Computed values

## tetragonal NaHgSbTe4 (I-4, tetragonal)
evGW0@r²SCAN results
calculated E_gap: 1.83 eV